Calculated properties

Formula & Space group & System & Functional & Remark & Result & experimental value \\
\hline
rhombohedral Ge3Si7 & #160 & - & GGA-PBE & - & lowest zone-center optical phonon frequency (negative if imaginary) 58.12 cm^-1 & - \\
rhombohedral CdMgSSe & #160 & - & LDA & - & calculated smallest valence-to-conduction band gap at the same k-point 1.571 eV & - \\
KAlF4 & I-4m2 & - & PET-MAD-S 1.6 (machine-learned potential) & - & arithmetic mean of the Voigt and Reuss shear moduli 11.09 GPa; E_Hill 29.22 GPa; C11 49.04 GPa; C12 25.79 GPa; C13 15.16 GPa; C33 35.87 GPa & - \\
WMo2Ni2 & C2/m & +1% uniaxial strain along [100] & PET-OMat-S (machine-learned potential) & - & E_strain 1.220 meV per atom; σ_uniaxial (tensile > 0) 2.784 GPa & - \\
monoclinic Cd4ZnTe5 & #8 & -0.5% biaxial strain in the (001) plane & GGA-PBEsol & - & longest Zn–neighbour distance in the first coordination sphere 2.661 Å; out-of-plane strain normal to (001) 0.557 % & - \\
monoclinic Cd3STe2 & #8 & - & Stillinger-Weber (force field) & - & average volume per atom 31 Å³ per atom & - \\
hexagonal WMoS2Se2 & #187 & -1.5% biaxial strain in the (0001) plane & PBE+D3(BJ) & - & unit-cell parameter a 3.163 Å; c-axis length 12.52 Å; ρ 7.681 g/cm3; mean NN distance 2.459 Å; minimum first-shell distance around S 2.410 Å; longest S–neighbour distance in the first coordination sphere 2.410 Å & - \\
orthorhombic NbMoN2 & #25 & -2.4% biaxial strain in the (001) plane & GGA-PBEsol & - & unit-cell parameter a 2.765 Å; unit-cell edge length b 2.817 Å; c-axis length 5.077 Å; ρ 9.108 g/cm3; mean NN distance 2.151 Å; minimum first-shell distance around N 2.145 Å & - \\
trigonal Te & P3121 & -4.5% uniaxial strain along [1-100], other dimensions held & PBEsol+D4 & - & lowest zone-center optical phonon frequency (negative if imaginary) 74.80 cm^-1 & - \\
tetragonal SrZrO3 (strontium zirconium oxide) & #99 & - & r²SCAN & - & ρ 5.252 g/cm3; mean NN distance 2.190 Å; unit-cell parameter a 4.143 Å; c-axis length 4.180 Å; mean Sr-site bond distance (CN = 4) 2.740 Å & SrZrO3 (Pnma): density 5.48 g/cm³ \\
rhombohedral K2ClBr & #166 & -0.5% biaxial strain in the (0001) plane & AM05 & - & calculated Eg 4.7 eV & - \\
AgIn4 & Ccce & - & MACE-MPA-0 (machine-learned potential) & without LO-TO splitting & ω_max(Γ) 134 cm^-1 & - \\
rhombohedral ScAlAs2 & #160 & - & PET-OMat-S (machine-learned potential) & - & arithmetic mean of the Voigt and Reuss shear moduli 15.14 GPa; E_Hill 41.75 GPa; C11 83.58 GPa; C12 37.94 GPa; C13 42.19 GPa; C33 110.3 GPa & - \\
rhombohedral Sc2Y2AlN5 & #160 & - & MACE-MPA-0 (machine-learned potential) & - & arithmetic mean of the Voigt and Reuss shear moduli 117.9 GPa; E_Hill 291.8 GPa; C11 341.5 GPa; C12 118.1 GPa; C13 86.84 GPa; C33 400.0 GPa & - \\
tetragonal MgZn3O4 & #115 & +4.5% uniaxial strain along [110] & r2SCAN+rVV10 & - & E_strain 4.809 meV per atom; σ_uniaxial (tensile > 0) 3.229 GPa & - \\
defect chalcopyrite zinc gallium selenide & - & - & HSE06@PBE & - & calculated smallest valence-to-conduction band gap at the same k-point 2.412 eV & band gap 2.2 eV (defect chalcopyrite, 298 K, approximate) \\